Calculated properties

* bare Co(0001) slab, inhibitor layer of trimethoxy(propyl)silane (bound by Si(nPr)(OMe)3 → SiC6H15O3* + ½ H2), 1.47 nm² cell: optB88-vdW//r2SCAN+rVV10 (remark: r2SCAN+rVV10 missed its lab check on layers' densities and losses; a molecule has in effect broken) saturation coverage (until sites run out or further molecules gain over 0.5 eV less than the first) 1.4 molecules per nm²
* TiN(111), with a full layer of F in the places of the next N, MoOCl4 adsorbed, 0.93 nm² cell, gas at 10 Pa: transition-state theory on rev-vdW-DF2//r2SCAN+rVV10 (remark: not checked against measurements; includes a rearrangement of the surface) log10 of the equilibrium fractional coverage by the intact molecule, ignoring reactions (250 °C) -9.7
* monoclinic HfO2(001) after amination to coverages of 3.8 nm⁻² bridging NH2 and 3.8 nm⁻² bridging OH, reaction MoO2Cl2 → MoO2Cl(H)* + Cl* (addition of the surface's O-H to its oxo ligand, with what it took from the surface in brackets, in which further bonds part too), 1.06 nm² cell: optB88-vdW//r2SCAN+rVV10 (remark: not checked against measurements; other bonds change too; the slab has a lower form) reaction energy (from the separated reactants to the adsorbed products) -1.56 eV
* Ru(0001) with O adatoms occupying 25% of the hcp hollow sites in a (2×2) array, reaction Ru(EtCp)2 → C14H17Ru* + H* (by C-H scission, with the H going to the surface's O; Ru(EtCp)2 = bis(ethylcyclopentadienyl)ruthenium) at a full inhibitor layer of aniline (bound by aniline → C6H6N* + ½ H2; 4.0 per nm²), less one molecule per cell,, 1.76 nm² cell: r2SCAN+rVV10 (remark: an unconfirmed saddle) reacting H-O distance at the transition state 1.86 Å, reacting C-H distance at the transition state 2.11 Å, reacting C-Ru distance at the transition state 2.14 Å
* bare Pt(111) slab, reaction HfCp(NMe2)3 → C11H22HfN3* + H* (by C-H scission; HfCp(NMe2)3 = (cyclopentadienyl)tris(dimethylamido)hafnium), 1.07 nm² cell: r2SCAN+rVV10 (remark: its electronic state is in doubt) C-H distance at the transition state (a bond that the reaction breaks) 1.53 Å, lower bound on the transition state's imaginary frequency 902 cm-1
* amorphous Si3N4 with 4.3 NH2 and 4.3 NH per nm², reaction C4H7O2* + H2O → nPrCOOH + OH* at a full inhibitor layer of butanoic acid (bound by nPrCOOH + NH2* → C4H7O2* + NH3; 4.3 per nm²), 1.16 nm² cell, gas at 10 Pa: transition-state theory on r2SCAN+rVV10 (remark: this method missed its lab check on layers' densities and losses; a higher saddle may lie on the way; a lower path may exist; an unconfirmed saddle; its edge-sharing tetrahedra may be unusually reactive; one patch of a glass that a learned potential made; the slab has a lower form; with estimated vibrations) Arrhenius activation energy of the reaction from the adsorbed state (250 °C) 0.99 eV, log10 of the prefactor of the reaction from the adsorbed state in s⁻¹ (250 °C) 14.7, log10 of the rate constant of the reaction from the adsorbed state in s⁻¹ (250 °C) 5.2, log10 of the reverse rate constant in s⁻¹ (250 °C) 7.1, log10 of the reaction probability per collision (250 °C) -5.1
* amorphous Al2O3 with 7.2×10¹⁴ OH/cm², bis(acetylacetonato)dicarbonylruthenium adsorbed, 2.22 nm² cell: rev-vdW-DF2//r2SCAN+rVV10 (remark: not checked against measurements; one patch of a glass that a learned potential made; the slab has a lower form) molecular adsorption energy (negative if bound) -1.31 eV
* bare Cu(111), reaction [C7H7N]H* + Ru(EtCp)2 → [C7H7N]Ru(EtCp)* + EtCpH (Ru(EtCp)2 = bis(ethylcyclopentadienyl)ruthenium) at a full inhibitor layer of p-toluidine (bound by toluidine → C7H8N* + ½ H2; 4.0 per nm²), less one molecule per cell,, 1.48 nm² cell: rev-vdW-DF2//r2SCAN+rVV10 (remark: not checked against measurements; a spectator ligand has slipped on or left its metal) reaction energy (from the separated reactants to the adsorbed products) 1.32 eV
* low-cristobalite SiO2(101) carrying 4.9 surface-bound OCH3 species per nm², Mo(CO)6 adsorbed, 1.63 nm² cell, gas at 10 Pa: transition-state theory on ωB97M-V//r2SCAN+rVV10 (remark: not checked against measurements; a lower, reacted state exists) log10 of the equilibrium fractional coverage by the intact molecule, ignoring reactions (250 °C) -8.6
* amorphous MoO3 with 4.1 OH/nm² (model of the native oxide on Mo), inhibitor layer of bis(dimethylamino)dimethylsilane (bound by SiMe2(NMe2)2 + H* → SiC4H12N* + C2H7N), 1.46 nm² cell: HSE06-D3(BJ)//r2SCAN+rVV10 (remark: r2SCAN+rVV10 missed its lab check on layers' densities and losses; one patch of a glass that a learned potential made; this layer may not form) saturation coverage (until sites run out or further molecules gain over 0.7 eV less than the first) 2.0 molecules per nm²
* bare W(110) slab, HfCl4 adsorbed on a full inhibitor layer of benzoic acid (bound by PhCOOH → C7H5O2* + ½ H2; 2.0 per nm²), less one molecule per cell,, 1.48 nm² cell: transition-state theory on rev-vdW-DF2//r2SCAN+rVV10 (remark: not checked against measurements; with estimated vibrations) Arrhenius activation energy of molecular desorption (250 °C) 3.08 eV, log10 of the rate constant of molecular desorption in s⁻¹ (150 °C) -18.4, log10 of the rate constant of molecular desorption in s⁻¹ (250 °C) -11.4, log10 of the rate constant of molecular desorption in s⁻¹ (350 °C) -6.6
* bare Mo(110) slab, reaction [C5H14NSi]* + Ta(NtBu)(NMe2)3 → NMe2* + [C5H14NSi]Ta(NtBu)(NMe2)2* (Ta(NtBu)(NMe2)3 = (tert-butylimido)tris(dimethylamido)tantalum) at a full inhibitor layer of (dimethylamino)trimethylsilane (bound by SiMe3(NMe2) → SiC5H14N* + ½ H2; 2.0 per nm²), 1.54 nm² cell: r2SCAN+rVV10 (remark: not checked against measurements; an unconfirmed saddle) transition-state energy (relative to the separated reactants) 1.57 eV, activation barrier (from the adsorbed state) 2.24 eV
* hydroxylated rutile SnO2(110), with 4.7 terminal OH and 4.7 bridging OH per nm², reaction O-[C3H9Si]* + HfCl4 → O-HfCl3* + [C3H9Si]Cl at a full inhibitor layer of (dimethylamino)trimethylsilane (bound by SiMe3(NMe2) + H* → SiC3H9* + C2H7N; 2.3 per nm²), 1.29 nm² cell: rev-vdW-DF2//r2SCAN+rVV10 (remark: not checked against measurements; sensitive to the slab's thickness) reaction energy (from the separated reactants to the adsorbed products) 0.22 eV, reaction energy (from the separated reactants to the separated products) -0.05 eV
* a-WO3 surface (4.1 OH nm⁻²) representing the native oxide of tungsten, reaction MoO2(acac)2 → MoO2(acac)* + acac* (MoO2(acac)2 = bis(acetylacetonato)dioxomolybdenum), 1.46 nm² cell: optB88-vdW//r2SCAN+rVV10 (remark: r2SCAN+rVV10 missed its lab check on barriers; a higher saddle may lie on the way; an approximate top, which may be no true saddle; one patch of a glass that a learned potential made) activation barrier (from the adsorbed state) 0.88 eV, transition-state energy (relative to the separated reactants) -0.80 eV
* hydroxyl-covered wurtzite ZnO(0001) (bridging OH coverage 5.6 nm⁻²), reaction Ru(EtCp)2 → Ru(EtCp)* + EtCp* (Ru(EtCp)2 = bis(ethylcyclopentadienyl)ruthenium) at a full inhibitor layer of (dimethylamino)trimethylsilane (bound by SiMe3(NMe2) + H* → SiC3H9* + C2H7N; 2.8 per nm²), 1.44 nm² cell: r2SCAN+rVV10 (remark: not checked against measurements; from a constrained structure, not a true saddle; other bonds change too; the polar slab has an unscreened field) transition-state energy (relative to the separated reactants) 5.14 eV, activation barrier (from the adsorbed state) 5.65 eV, shift of the transition-state energy by the inhibitor (inhibited less uninhibited surface, each at its best site) 4.71 eV
* CoSi2(111) (bare, Si-Co-Si termination), reaction Ru(tmm)(CO)3 → Ru(tmm)(CO)2* + CO* (Ru(tmm)(CO)3 = tricarbonyl(trimethylenemethane)ruthenium) at a full inhibitor layer of (dimethylamino)trimethylsilane (bound by SiMe3(NMe2) → SiC5H14N* + H*; 2.7 per nm²), less one molecule per cell,, 1.10 nm² cell, gas at 10 Pa: transition-state theory on optB88-vdW//r2SCAN+rVV10 (remark: not checked against measurements; from a constrained structure, not a true saddle; the top may be a constrained point on the way into the layer; with estimated vibrations) Arrhenius activation energy of the reaction from the adsorbed state (250 °C) 1.44 eV, log10 of the rate constant of the reaction from the adsorbed state in s⁻¹ (250 °C) -1.8, log10 of the reverse rate constant in s⁻¹ (250 °C) -5.3, log10 of the reaction probability per collision (250 °C) -11.1